r²SCAN+rVV10 predicts that a pseudomorphic Zn film on Ag(110) (remark: this method missed its lab check on wetting) has an incremental formation energy per atom of layer 1 vs. unstrained bulk metal (negative values indicate wetting) of -0.14 eV, a first-monolayer wetting energy per unit area relative to the bulk metal (negative = wetting) of -0.19 J/m2, a per-atom atomization energy of the first adsorbed monolayer, to free atoms and the bare substrate of 1.83 eV and an energy per film atom to move the first monolayer from on top of the substrate to just below its top layer of 0.12 eV.

r2SCAN gives a substitutional In impurity at the Ce site in fluorite CeO2 (remark: the spin is unsure) an unpaired-spin count for q = +2 of 1, an unpaired-spin count for q = +1 of 0.0, an unpaired-spin count for q = -1 of 0.0 and an on-site magnetic moment of In in the +2 charge state, integrated over the PAW sphere of -0.01 μ_B.

rev-vdW-DF2 predicts that I transfer from adsorbed SiI3OC(CH3)(CHC(CH3)(O)) to the Si-terminated IrSi(011) surface (lattice constants b < a < c) to give SiI2OC(CH3)(CHC(CH3)(O))* and I* (remark: this method missed its lab check; the barrier may be too low, as DFT didn't follow the whole path) has a TS energy vs. gas-phase reactant of -2.19 eV.

HSE06-D3(BJ)//r²SCAN+rVV10 gives the reaction Si2H6(g) → Si2H5* + H* (dissociative adsorption) at the two atoms of one dimer (bare Si and bare Si) on clean Si0.25Ge0.75(001)-(2×1), coherently strained to the Si lattice constant (−3.0%) (2.36 nm² supercell) (remark: not checked against measurements; one random arrangement of the alloy) an adsorption energy before reaction, E(adsorbed) − E(separated) of -0.84 eV and an energy of the product relative to the separated reactants of -2.64 eV.

HSE06 predicts that Al on Si's site next to Al on Si's site in diamond cubic Si [Fd-3m] (charge -1, spin 1/2, about D3d symmetry) has a sum of Al atomic spin populations of 0.56 electrons and a sum of Si atomic spin populations of 0.44 electrons.

ωB97M-V//ωB97X-D3(BJ) gives gaseous HfF2(OH) (name: difluoro(hydroxo)hafnium) a Hf(5d) character of the hole left by vertical ionisation of 50 %, a Hf(6s) character of the hole left by vertical ionisation of 44 %, a fraction of the vertically ionized orbital outside the occupied free-atom shells of 6 % and a root-mean-square (RMS) radius of the orbital from which the electron is removed in vertical ionization of 1.6 Å.

ωB97M-V//ωB97X-D3(BJ) gives the gas-phase dissociative electron attachment e⁻ + PHBr2 → PBr2⁻ + H (remark: not checked against measurements) a thermochemical onset at 0 K of 1.22 eV.

rev-vdW-DF2 gives Ir(CH2CHCH2)(CH2CHCH) adsorbed on the Al/Ir-terminated IrAl(110) surface a net adsorbate charge (Bader partitioning of the electron density) of -1.04 e, a work function change upon adsorption at one adsorbate per 1.02 nm² of -1.00 eV and a highest harmonic vibrational frequency of the adsorbate of 3118 cm^-1.

transition-state theory on rev-vdW-DF2//r²SCAN+rVV10 gives the reaction HfCl4 → HfCl3* + Cl* at a full inhibitor layer of butanethiol (bound by BuSH + OH* → C4H9S* + H2O; 5.7 per nm²) on wurtzite CoO(0001) with 5.7 bridging OH per nm² (a model of native cobalt oxide) (1.40 nm² slab cell, gas phase at 10 Pa) (remark: not checked against measurements; a structure isn't fully relaxed; from a constrained structure, not a true saddle; the final products' energy is unknown; this method nearly closes the oxide's gap; with estimated vibrations) a log10 of the site-normalised net rate (s⁻¹) at 150 °C, parallel reactions not considered of -37.3, a log10 of the site-normalised net rate (s⁻¹) at 250 °C, parallel reactions not considered of -30.3 and a log10 of the site-normalised net rate (s⁻¹) at 350 °C, parallel reactions not considered of -25.6.

PBE0-D3(BJ) on r²SCAN+rVV10 geometries predicts that the reaction Si-N + HCl → Si-Cl + H-N of one molecule with one Si-N bond in Si3N4 glass (one bond selected for low ETS, r = 1.65 Å, CN(attacked Si) = 4 N, CN(leaving N) = 3 Si, θ(Si–N–Si) = 118° and 132° relative to the bond) (remark: the same calculation in r2SCAN+rVV10 missed its lab check on reaction energies; a learned potential made the glass; the molecule falls apart with no barrier; the attacked bond doesn't fully break) has a ΔEr with respect to the isolated gas molecule and the empty glass host (exothermic if < 0) of -0.32 eV.

ωB97M-V with measured sublimation enthalpies and rev-vdW-DF2's formation energy of the solid gives the reaction 3 IrCp(CO)2(g) + 5/2 SiH2Cl2(g) → Ir3Si(s) + 3 CpH(g) + 3/2 SiCl2(g) + 6 CO(g) + 2 HCl(g) (remark: this method missed its lab check) a reaction enthalpy ΔH at T = 298 K of 4.32 eV.

HSE06 (relaxed in HSE06) predicts that a-In-Zn-O (In:Zn = 5:1) containing an Cl_i defect (at a site where it rests at charge -1 as a chloride ion, with Cl bonded to In at 2.48 Å, Zn at 2.78 Å, In at 2.83 Å, Fermi level at the conduction band minimum, against ½Cl2) (remark: a learned potential made the glass; not checked against measurements; one site in one model) has a formation energy at charge -1 of -1.16 eV.

ωB97M-V without VV10//ωB97X-D3(BJ) predicts that gaseous Ir(MeCp)(C2H4) (name: (ethylene)(methylcyclopentadienyl)iridium) (remark: not checked against measurements) has an average static electronic dipole polarizability of 18.7 Å3.

LDA on r²SCAN+rVV10 geometries gives an unsupported 3-cation-layer (111) slab cleaved from ferroelectric o-HfO2 (Pca21) (polar along c, both faces bare) (remark: not checked against measurements; includes the effect of the field from its faces' net charge) a surface excess energy per unit area relative to the parent crystal, averaged over both sides of 1.588 J/m2 and an energy measured from that of the bulk P21/c monoclinic structure of 790.7 meV per cation.

PBE0-D3(BJ)/SMD//B3LYP-D4 gives the SiH2-Si + H2O2 reaction (aqueous Si-Si oxidation, Si(100) modeled as an edge of the H-terminated Si10 cage) (stepwise oxidation mechanism, 3 additional explicit waters, etchant concentration 1 mol/L) (remark: this method missed its lab check; in ωB97M-V/SMD it lies below a neighboring minimum, so is no barrier from that side) a first transition-state Gibbs energy referenced to infinitely separated reactants (silicon–oxygen bond formation and 2 hydrogen transfers, 25 °C) of 96.4 kJ mol⁻¹.

transition-state theory on rev-vdW-DF2//r²SCAN+rVV10 gives the reaction TiCl4 → TiCl4* (between the inhibitors) at a full inhibitor layer of butanethiol (bound by BuSH → C4H9S* + ½ H2; 5.7 per nm²), less one molecule per cell, on Ru(0001) (clean surface) (1.57 nm² slab cell, gas phase at 10 Pa) (remark: not checked against measurements; each molecule is taken to wait as the bound ion; from a constrained structure, not a true saddle; the adsorbed precursor is ionized, so this holds only at about one per cell; the inhibitors move aside, over an unknown barrier; the top may be a constrained point on the way into the layer; with estimated vibrations) a log10 of the site-normalised net rate (s⁻¹) at 150 °C, parallel reactions not considered of -1.6, a log10 of the site-normalised net rate (s⁻¹) at 250 °C, parallel reactions not considered of -1.3 and a log10 of the site-normalised net rate (s⁻¹) at 350 °C, parallel reactions not considered of -1.1.

HSE06 predicts that C on N's site next to Si on Al's site in wurtzite AlN [P63mc] (in its lowest form at each charge) (remark: the pair may not be bound; not checked against measurements) has a lowest of the three principal elastic dipole components, charge +2, Fermi level pinned to the VBM (positive = lattice dilation) of -6.2 eV, a middle principal elastic dipole moment at charge +2, Fermi level at VBM (sign convention: positive expands the crystal) of 0.3 eV and a largest eigenvalue of the defect force-dipole tensor at charge +2, with the Fermi level at the valence band edge (positive when the defect expands the lattice) of 12.5 eV.

rev-vdW-DF2 predicts that a parallel bilayer of HfSe2 on ZrSe2 midway between AbC AbC and AbC BcA stacking (stacking sequence read from the bottom up, capital letters denote anions, lattice-matched by strain) (remark: not checked against measurements) has a Δφ (electrostatic potential in vacuum, above minus below) of 41.1 mV.

ωB97M-V//r²SCAN+rVV10 with a CCSD(T) cluster correction gives the etch step (*O)2(*S)SiF + HF(g) + H2O(g) → (*O)(*S)SiF2 + *OH + H2O(g) (HF breaking the Si-O back bond, with H2O as the proton's relay; S in place of one of the site's O neighbours) on OH-terminated α-cristobalite SiO2(101) (4.9 single silanols/nm²) (1.63 nm² supercell) (remark: r2SCAN+rVV10 missed its lab check on barriers; a better way to the gas may need less) a maximum energy climb along the path through desorption, from any state to a later one of 1.28 eV.

r²SCAN+rVV10 gives Pt(MeCp)Me3 adsorbed on bare MgO(100) (associative (non-dissociative) adsorption at 0.71 nm⁻²) a closest nonbonded contact between adsorbate H and surface Mg of 2.49 Å and a maximum change in Pt–C bond length upon adsorption of -0.014 Å.

transition-state theory on rev-vdW-DF2//r²SCAN+rVV10 gives the reaction [C2H5O]* + Mo(NtBu)2(NMe2)2 → NMe2* + [C2H5O]Mo(NtBu)2(NMe2) (Mo(NtBu)2(NMe2)2 = bis(tert-butylimido)bis(dimethylamido)molybdenum) at a full inhibitor layer of ethanol (bound by EtOH → C2H5O* + ½ H2; 6.7 per nm²), less one molecule per cell, on bare TiN(100) slab (1.78 nm² slab cell, gas phase at 10 Pa) (remark: not checked against measurements; from a constrained structure, not a true saddle; with estimated vibrations) a log10 of the site-normalised net rate (s⁻¹) at 150 °C, parallel reactions not considered of -35.8, a log10 of the site-normalised net rate (s⁻¹) at 250 °C, parallel reactions not considered of -30.4 and a log10 of the site-normalised net rate (s⁻¹) at 350 °C, parallel reactions not considered of -26.7.

B2GP-PLYP-D3(BJ)//ωB97X-D3(BJ) predicts that the gas-phase dissociation SiCl2(NMe2) → SiCl2 + NMe2 (remark: not checked against measurements) has a bond dissociation energy at 0 K of 2.34 eV.

r²SCAN+rVV10 gives Li adatom on porous free-standing graphene lacking one six-atom ring, with 6 in-plane N atoms taking the place of the rim atoms (relaxed adsorbed position, 66 atoms per periodic cell of the sheet) a work function Φ from the vacuum level on the atom's side of 3.97 eV.

optB88-vdW//rev-vdW-DF2 predicts that breakdown of CH3NH already adsorbed on Hf/N-terminated HfN(100) into CH3* and NH* (remark: the same calculation in rev-vdW-DF2 missed its lab check; the program warned about an electronic state) has an activation energy from the adsorbed reactant of 2.06 eV.